First-principles data

Within hybrid DFT (HSE06), the (110) face of Mg$_{2}$Si$_{3}$O$_{8}$ in C2/m (slab thickness = 9.4 Å) is found to have an ionization energy of 8.45 eV.
Within DFT (PBEsol), the (110) face of SrY$_{4}$Rh$_{5}$ in P4/mmm (slab thickness = 9.6 Å) is found to have a work function of 3.44 eV.
P on the Te site (P$_{\mathrm{Te}}$) in La$_{2}$BiTe in R$\bar{3}$m (1 of 7 replaced) was studied in BLYP, where its density of states within about 0.4 eV of the Fermi level equals 0.493 states/eV per atom.
Within DFT (r2SCAN), Sc$_{9}$Al$_{3}$O$_{2}$ in P$\bar{3}$m1 is found to have an elastic constant C33 of 178.6 GPa, an elastic constant C44 of 47.55 GPa and a Poisson's ratio (Hill average) of 0.252.
Within DFT (r2SCAN), a neutral Ba vacancy (V$_{\mathrm{Ba}}$) (site 2 of 2) in Ba$_{6}$PdAu$_{2}$Ag in R3 (simulation box of 30 atoms) is found to have a density of states within about 0.4 eV of the Fermi level of 0.689 states/eV per atom.
Within DFT (PBEsol), the (001) surface of Ca4IrPt in C2/c (5.2 Å film) is found to have a surface energy of 0.54 J/m2.
Within vdW-DF-cx, the (010) face of Cs$_{2}$OsO$_{2}$F$_{4}$ in C2/m (slab thickness = 9.5 Å) is found to have an ionization energy of 4.45 eV.
A neutral Zr vacancy (V$_{\mathrm{Zr}}$) in ZrPdNiSn in F$\bar{4}$3m (32-atom simulation cell, with respect to the elemental phases) was studied in DFT (PBEsol), where its defect formation energy equals 2.52 eV.
Cu$_{8}$SiGe in P4/m was studied in r²SCAN-L, where its energy of formation equals 0.02 eV/atom.
Within DFT (PBEsol), the (11$\bar{2}$0) face of ScCuIn in P6$_{3}$/mmc (slab thickness = 6.7 Å) is found to have a surface energy of 1.52 J/m2.
Within DFT (r2SCAN), a neutral Sr vacancy (V$_{\mathrm{Sr}}$) in SrPdRhGe$_{2}$ in P4/nmm (30-atom simulation cell, with respect to the elemental phases) is found to have a defect formation energy of 3.61 eV.
ThAu$_{2}$Si$_{2}$ in I4/mmm was studied in DFT (PBEsol), where its density of states within about 0.2 eV of the Fermi level equals 0.334 states/eV per atom.
The (010) face of BaSr$_{2}$RhO$_{5}$ in Immm (slab thickness = 5.9 Å) was studied in optPBE-vdW, where its work function equals 3.79 eV.
Within DFT (r2SCAN), a neutral Sn-on-Ga antisite defect (Sn$_{\mathrm{Ga}}$) (4-fold site) in La$_{2}$Cu$_{4}$Ga$_{3}$Sn in P$\bar{4}$m2 (simulation box of 30 atoms) is found to have a mean outward shift of the defect site's first shell of neighbours of 0.096 Å and a largest shift of a host atom of 0.102 Å.
Within HISS, the (001) face of CoNi$_{2}$ in Immm (slab thickness = 7.3 Å) is found to have a computed band gap of 0.00 eV.
The (11$\bar{2}$0) face of SrIrCoO$_{6}$ in P312 (slab thickness = 5.1 Å) was studied in SG4, where its ionization energy equals 5.83 eV.
Hf on the Sc site (Hf$_{\mathrm{Sc}}$) in ScCu$_{2}$Al$_{3}$ in P6/mmm (dopant: Hf, 25%) was studied in DFT (r2SCAN), where its lattice constant a equals 5.192 Å, its lattice constant c equals 3.971 Å, its mean distance from the doped site to its 18 nearest neighbours equals 3.167 Å and its change in volume per atom equals -0.787 %.
Within rev-vdW-DF2, Sb on the Si site (Sb$_{\mathrm{Si}}$) in SrPd$_{2}$GaSi in P4/nmm (1 of 8 replaced) is found to have a density of states within about 0.4 eV of the Fermi level of 0.543 states/eV per atom.
The (010) face of Mo$_{2}$C in Pnnm (slab thickness = 10.4 Å) was studied in optB88-vdW (remark: doubtful: it includes the strain energy of another functional's geometry), where its surface energy equals 3.18 J/m2.
Within BEEF-vdW, VSnSSe$_{3}$ in Pm is found to have an energy of formation of -0.47 eV/atom.
Within HISS, the (110) surface of Ba3ZnN2O in P4/mmm (11.5 Å film) is found to have an electron affinity of 1.32 eV.
Within r²SCAN+SOC, In substituting for Sb in Zr6CuSb2 in P-62m (16.7% In) is found to have a density of states within about 0.4 eV of the Fermi level of 0.849 states/eV per atom.
Within hybrid DFT (HSE06), neutral interstitial F (F$_{\mathrm{i}}$) in Ge$_{3}$PO$_{4}$F$_{3}$ in P1 (33-atom simulation cell, with respect to the elemental phases) is found to have a defect formation energy of -1.80 eV.
The (110) face of ScZrRuCo in P4mm (slab thickness = 6.7 Å) was studied in hybrid DFT (HSE06) (remark: doubtful), where its largest spin moment on one atom equals 1.682 μB.
Au on the Cd site (Au$_{\mathrm{Cd}}$) (next to 2 S and 2 Se) in Cd$_{3}$ZnS$_{3}$Se in Amm2 (1 of 12 replaced) was studied in DFT (r2SCAN), where its substitution energy equals 2.24 eV.
Within hybrid DFT (HSE06), ScHfRuCo in F$\bar{4}$3m is found to have a computed band gap of 0.00 eV.
Y$_{3}$RhAg$_{2}$Ga$_{3}$ in P$\bar{6}$2m was studied in MACE-MPA-0 (machine-learned potential), where its bulk modulus equals 77 GPa.
A neutral La interstitial in Mg4La3 in I4/mmm (35-atom cell, La-rich) was studied in DFT (PBEsol), where its defect formation energy equals 1.34 eV.
The (110) face of NaAgC$_{2}$ in P4/mmm (slab thickness = 7.9 Å) was studied in TASK, where its electron affinity equals 2.50 eV.
Within DFT (r2SCAN), Ba$_{3}$Ag$_{2}$Au$_{2}$In$_{2}$ in Cm is found to have a mean distance from Au to its 4 nearest neighbours of 3.008 Å and a mean distance from Ag to its 4 nearest neighbours of 3.008 Å.
Within hybrid DFT (HSE06), the (11$\bar{2}$0) face of ScAuIn in P$\bar{6}$m2 (slab thickness = 9.3 Å) is found to have a density of states within about 0.2 eV of the Fermi level of 0.632 states/eV per atom.
Ti$_{3}$C$_{2}$N in Immm was studied in hybrid DFT (HSE06) (remark: doubtful: it includes the strain energy of another functional's geometry), where its energy of formation equals -1.35 eV/atom.